Computed values

a-In-Zn-O (cation ratio In:Zn = 1:1), Zn atom (bonded to 4 O at 1.92 to 2.09 Å), undefected host, quenched structure no. 4 by HSE06 on r²SCAN geometries (remark: such values missed their lab check; a learned potential made the glass) -> ⁶⁷Zn quadrupolar coupling constant C_Q -24.4 MHz
hydrogenated amorphous silicon nitride (SiN:H) with 20% H (modelled as Si44N62H26), one Ne atom, at one cell's lowest site, centred 2.27 Å from the nearest atom of the undisturbed glass, closest contact Ne to H 2.31 Å by PBE0-D3(BJ) on r²SCAN+rVV10 geometries (remark: not checked against measurements; the glass is a bond-switching model) -> incorporation energy relative to the isolated gas species (negative if bound) 0.03 eV
amorphous Ta2O5 with 4.7×10¹⁴ OH/cm², reaction [C5H7O2]* + HfCl4 → Cl* + [C5H7O2]HfCl3* at a full inhibitor layer of acetylacetone (enol) (bound by Hacac + OH* → C5H7O2* + H2O; 3.1 per nm²), less one molecule per cell,, 1.27 nm² surface unit cell, gas-phase pressure of 10 Pa by transition-state theory on optB88-vdW//r²SCAN+rVV10 (remark: not checked against measurements; a higher saddle may lie on the way; from a constrained structure, not a true saddle; one patch of a glass that a learned potential made; the product can fall back, so it assumes a further step that takes 1 s; the slab has a lower form; with estimated vibrations) -> base-10 logarithm of the per-site net rate in s⁻¹ at 150 °C, assuming no competing reactions -19.6, base-10 logarithm of the per-site net rate in s⁻¹ at 250 °C, assuming no competing reactions -15.8, base-10 logarithm of the per-site net rate in s⁻¹ at 350 °C, assuming no competing reactions -13.3
amorphous InGaZnO4 of low density (4.75 g/cm³), O atom (bonded to 2 In and 2 Zn; to 1 In and 3 Zn without the defect; 3.02 Å from the defect) at interstitial H (charge -1; as H on metal; nearest metals Zn at 1.6 Å, Zn at 1.7 Å, Ga at 3.7 Å, In at 3.8 Å and Zn at 3.9 Å) by r²SCAN (remark: not checked against measurements; a learned potential made the glass; usually not the lowest form at this charge; includes a lasting rearrangement of the glass; without the cell's charged background, about 0.2 eV higher per unit of positive charge; with the core hole its sign may differ) -> initial-state ΔBE(O 1s) vs. the O mean in the defect-free film 0.13 eV, initial-state ΔBE(O 1s) vs. the same atom without the defect 0.23 eV
IrF6* dissociation to IrF5* + F* on the IrAl(110) surface exposing both Al and Ir by rev-vdW-DF2 (remark: the surface itself rearranges; it probably has a faster way to split) -> length of the breaking Ir-F bond in the transition state 2.45 Å, imaginary frequency of the transition state (magnitude, rigid slab) 98 cm⁻¹, net atomic Bader charges summed over the adsorbate in the transition state -2.56 e, ZPE difference between transition state and initial state -0.01 eV
gaseous AsOF2, name: difluorooxoarsenic by ωB97X-D3(BJ) -> harmonic wave number ν̃ of vibration 1 of 6 in order of increasing energy 188 cm⁻¹, harmonic wave number ν̃ of vibration 2 of 6 in order of increasing energy 254 cm⁻¹, harmonic wave number ν̃ of vibration 3 of 6 in order of increasing energy 277 cm⁻¹, harmonic wave number ν̃ of vibration 4 of 6 in order of increasing energy 707 cm⁻¹, harmonic wave number ν̃ of vibration 5 of 6 in order of increasing energy 710 cm⁻¹, harmonic wave number ν̃ of vibration 6 of 6 in order of increasing energy 784 cm⁻¹
amorphous SiO2 with one OH group to six Si (modelled as Si36O75H6), reaction Si-O + H2O → Si-OH + H-O of one molecule with one Si-O bond, at one 1.62 Å bond picked for a low product, with the attacked Si bonded to 4 O, and the leaving O to 2 Si at an angle of 152° to the bond by rev-vdW-DF2 on r²SCAN+rVV10 geometries (remark: the same calculation in r2SCAN+rVV10 missed its lab check on reaction energies; the glass is a bond-switching model) -> product-state energy with the free molecule plus empty glass as the zero of energy (negative = more stable) -0.77 eV
bare Ru(0001), reaction MoO2Cl2 → MoO2Cl* + Cl* at a full inhibitor layer of trimethoxy(propyl)silane (bound by Si(nPr)(OMe)3 → SiC6H15O3* + ½ H2; 1.9 per nm²), 1.57 nm² cell by optB88-vdW//r²SCAN+rVV10 (remark: not checked against measurements; the inhibitors move aside, over an unknown barrier; the top may be a constrained point on the way into the layer) -> saddle-point energy relative to the isolated reactants -0.41 eV
Pt in Fm-3m by PBEsol + non-self-consistent spin-orbit coupling (remark: not checked against measurements) -> area-normalised bulk conductance in the ballistic limit ([10-1] direction, 300 K) 1.76 ×10¹⁵ S/m²
beta-Si3N4 (0001) surface bearing 6.0 NH2 and 6.0 NH per nm², etch step (*N)Si(OH)3 + HCOOH(g) → *NH + Si(OCHO)(OH)3(g) (HCOOH breaking the last Si-N back bond; once the site has reacted with 2 H2O), in-plane supercell area: 1.50 nm2 by rev-vdW-DF2//r²SCAN+rVV10 (remark: r2SCAN+rVV10 missed its lab check on barriers) -> ΔE‡ relative to the adsorbed state 1.59 eV, ΔETS (relative to the separated reactants) 0.73 eV, ETS − E_products(ads) 1.86 eV
pseudomorphic Ge on Si(001), mean line of the regular Si atoms inside the Si in a stack by r²SCAN ΔSCF on HSE06 geometries (remark: one small model of the interface) -> E_VBM(Ge) − ECL(Si 2p), calibrated to one experimental line 100.18 eV
isolated Cu adatom on Nb(110) by RPBE (remark: the same calculation in r2SCAN+rVV10 missed its lab check on metal adatoms) -> Eb of the adatom relative to the free atom (negative = bound) -2.979 eV
vacant O site near the boundary between non-crystalline Al2O3 and non-crystalline InGaZnO4, layer: amorphous Al2O3, distance from interface 1: 0.6 Å, bonded atoms: 3 Al by TASK (remark: one site in one model; shallow levels aren't counted; a lower structure may be missing) -> Fermi-level-independent charge state in the band gap of amorphous InGaZnO4 2 e
amorphous-phase SiO2, one Ar atom, at one supercell's bottleneck, ringed by 8 Si and 8 O atoms and centred 2.03 Å from the nearest atom of the empty host, with a closest Ar–O contact of 2.62 Å by r²SCAN on r²SCAN+rVV10 geometries (remark: not checked against measurements; a learned potential made the glass) -> bottleneck energy of the easiest permeation path through the glass, relative to the permeant in vacuum 1.38 eV, activation energy for diffusion, from the most stable site to the top of the easiest path through the glass 1.48 eV
amorphous mixed oxide of indium, gallium and zinc in the atomic proportions 2:2:1, O atom (bonded to 1 In, 1 Ga and 1 Zn at 1.82 to 2.13 Å), undefected host, quenched structure no. 2 by LAK on r²SCAN geometries (remark: such values missed their lab check; a learned potential made the glass) -> ¹⁷O quadrupolar coupling constant C_Q 5.01 MHz
amorphous In2O3, O atom (bonded to 4 In; to 3 In without the defect; 3.24 Å from the defect) at interstitial H (charge -1; as H on metal; nearest metals In at 1.9 Å, In at 1.9 Å, In at 2.7 Å, In at 2.7 Å and In at 3.4 Å) by LAK on r²SCAN geometries (remark: such values missed their lab check; a learned potential made the glass; usually not the lowest form at this charge; includes a lasting rearrangement of the glass) -> ¹⁷O quadrupolar coupling constant C_Q -2.08 MHz